Simulation summary

Formula	System	Theory	Remark	Core-level Mo 3d5/2 binding energy (from the Fermi level, calibrated to one measured line) [eV]	Core-level Mo 3d5/2 binding-energy shift (relative to the substrate's own line) [eV]	Initial-state part of the Mo 3d5/2 shift (relative to the substrate's own line) [eV]	Final-state (screening) part of the Mo 3d5/2 shift (relative to the substrate's own line) [eV]
Mo(110), with half a layer of O in threefold hollows (2×1)	surface Mo atom (bonded to O and 10 Mo, and to 2 C of the adsorbate; 1.1 Å below the adsorbate-free surface's top heavy atom; one of 2 alike) beside intact adsorbed 3-hexyne, coverage 0.89 per nm²	r2SCAN ΔSCF on r2SCAN+rVV10 geometries	its lab check passed, but had no case like this; a bond of the surface opens	228.20	0.31	0.38	-0.07